Calculated properties

Formula, System, Theory, Remark, Initial-state chemical shift of the In 1s binding energy from its mean in the defect-free film [eV], "ΔEB(In 1s, initial state) with respect to the same site in the defect-free cell [eV]"
a-InGaZnO4 (cooling rate 3 K/ps), "In atom (with a share of the trapped electrons; neighbours O at 2.06, 2.12, 2.46 and 2.51 Å; nearest metal In at 2.96 Å; 1.78 Å from the defect) at an O vacancy (charge 0; the missing O was bonded to 2 In and 1 Zn; nearest metals In at 1.8 Å, In at 1.9 Å, Zn at 2.0 Å, Ga at 3.0 Å and Zn at 3.4 Å)", DFT (r2SCAN), not checked against measurements; a learned potential made the glass; with the core hole its sign may differ, 0.27, 0.33